First-principles data

KBaBi (P-62m, no. 189); r2SCAN; elastic Debye temperature: 151.1 K